- Ga$_{2}$O$_{3}$ in the amorphous phase, O atom (bonded to 3 Ga; 3.79 Å from the defect) (the higher in shift of 2 such) at interstitial H (charge -1; as H on metal; nearest metals Ga at 1.6 Å, Ga at 2.0 Å, Ga at 2.7 Å, Ga at 2.8 Å and Ga at 3.2 Å): r2SCAN (remark: not checked against measurements; a learned potential made the glass; usually not the lowest form at this charge; without the cell's charged background, about 0.2 eV higher per unit of positive charge; with the core hole its sign may differ) O 1s binding energy shift in the initial-state approximation, relative to the O mean in the pristine film 0.22 eV, initial-state ΔBE(O 1s) vs. the same atom without the defect -0.03 eV
- orthorhombic IrPdB [Fdd2], r²SCAN geometry, c < a < b setting: r2SCAN with spin–orbit coupling Sharvin conductance per unit area through the (001) plane 0.457 ×10¹⁵ S/m², Sharvin conductance per unit area through the (100) plane 0.443 ×10¹⁵ S/m², Sharvin conductance per unit area through the (010) plane 0.302 ×10¹⁵ S/m², Sharvin conductance per unit area through the (110) plane 0.403 ×10¹⁵ S/m², Sharvin conductance per unit area through the (101) plane 0.448 ×10¹⁵ S/m², Sharvin conductance per unit area through the (011) plane 0.423 ×10¹⁵ S/m²
- indium gallium oxide (amorphous, 3 In per 1 Ga), O atom (neighbours In at 2.07 Å (which has 6 O), In at 2.10 Å (6 O), In at 2.10 Å (5 O); 2.62 Å from the defect) at interstitial H (charge -1; as H on metal; nearest metals In at 1.8 Å, In at 2.1 Å, In at 3.1 Å, In at 3.5 Å and In at 3.7 Å): r2SCAN (remark: such values missed their lab check; a learned potential made the glass; usually not the lowest form at this charge) ¹⁷O NMR quadrupolar coupling parameter C_Q 5.77 MHz, electric-field-gradient (EFG) asymmetry η 0.23
- P-doped amorphous SiO2 (PSG) with eight Si atoms for every P atom (simulation cell Si$_{32}$P$_{4}$O$_{74}$), one CO2 molecule, at the migration bottleneck of one glass model, inside a ring with 8 Si, 2 P and 10 O members, centred 2.21 Å from the nearest atom before gas insertion, tightest contact 2.60 Å from guest C to host O: transition-state theory on r2SCAN+rVV10 (remark: not checked against measurements; the glass is a bond-switching model; may hold only below about 10^4 Pa; uncertain by an order of magnitude or more; a real film may be far more permeable) common logarithm of that cell's permeation coefficient in mol/(m s Pa) for a dilute gas at 25 °C -24.9